Computed values

Al2LuO6Sc in R3 by MACE-MPA-0 (machine-learned potential) -> VRH shear modulus G 94.90 GPa, isotropic Young's modulus in the Voigt–Reuss–Hill (VRH) scheme 237.8 GPa, C11 354.7 GPa, C12 159.7 GPa, C13 80.72 GPa, C33 191.9 GPa
Au2MgSn in Pm by SevenNet-l3i5 (machine-learned potential) (remark: doubtful) -> VRH shear modulus G 10.35 GPa, isotropic Young's modulus in the Voigt–Reuss–Hill (VRH) scheme 29.56 GPa, Poisson's ratio (Hill) 0.429, polycrystalline P-wave velocity 2.789 km/s, S-wave velocity of the polycrystalline material 0.985 km/s, θ_D^el 121.0 K
BGaP2 in P-4m2 by DFT (PBEsol) -> VRH shear modulus G 83.84 GPa, isotropic Young's modulus in the Voigt–Reuss–Hill (VRH) scheme 203.3 GPa, C11 235.2 GPa, C12 35.59 GPa, C13 73.30 GPa
Cd2InN in R-3m by SevenNet-l3i5 (machine-learned potential) -> VRH shear modulus G 14.69 GPa, isotropic Young's modulus in the Voigt–Reuss–Hill (VRH) scheme 40.53 GPa, C11 80.71 GPa, C12 47.83 GPa, C13 42.93 GPa, C33 76.98 GPa
Pd2W in Immm by PET-OMAD-S (machine-learned potential) -> VRH shear modulus G 114.1 GPa, isotropic Young's modulus in the Voigt–Reuss–Hill (VRH) scheme 297.0 GPa, Poisson's ratio (Hill) 0.301, polycrystalline P-wave velocity 5.169 km/s, S-wave velocity of the polycrystalline material 2.755 km/s, θ_D^el 374.9 K
AlReSn in I4mm by PET-OMat-S (machine-learned potential) -> VRH shear modulus G 107.2 GPa, isotropic Young's modulus in the Voigt–Reuss–Hill (VRH) scheme 261.1 GPa, C11 267.9 GPa, C12 100.2 GPa, C13 99.00 GPa, C33 256.2 GPa
Pt5V in Cmmm by SevenNet-0 (machine-learned potential) -> VRH shear modulus G 48.17 GPa, isotropic Young's modulus in the Voigt–Reuss–Hill (VRH) scheme 135.0 GPa, Poisson's ratio (Hill) 0.401, polycrystalline P-wave velocity 3.969 km/s, S-wave velocity of the polycrystalline material 1.611 km/s, θ_D^el 218.7 K
HfRuCoGa in F-43m by HSE06 hybrid DFT -> VRH shear modulus G 121.2 GPa, isotropic Young's modulus in the Voigt–Reuss–Hill (VRH) scheme 304.4 GPa, C11 360.1 GPa, C12 132.0 GPa, C44 126.1 GPa, Poisson's ratio (Hill) 0.256